Simulation summary

Zr5B4 (Pmmm, orthorhombic) was studied in r²SCAN, where its net spin moment equals 0.0 Bohr magnetons per atom.
AlBN2 (R-3m, rhombohedral) was studied in r²SCAN, where its net spin moment equals 0.0 Bohr magnetons per atom.